Computed values

| formula | case | method | remark | initial-state Bader charge of Ir (no core hole) [e] | atoms-in-molecules (AIM) charge on Ir with the core vacancy present and its charge counted [e] |
|---|---|---|---|---|---|
| bare (111)-oriented iridium surface | surface Ir atom (bonded to 9 Ir, and to C and Ir of the adsorbate; 0.2 Å above the adsorbate-free surface's top heavy atom) beside intact adsorbed (1,5-cyclooctadiene)(ethylcyclopentadienyl)iridium, adsorbed at a surface density of 0.63 × 10¹⁴ per cm² | r2SCAN on r2SCAN+rVV10 geometries | partly dissociated, with a bond stretched by over 18% | 0.03 | -0.13 |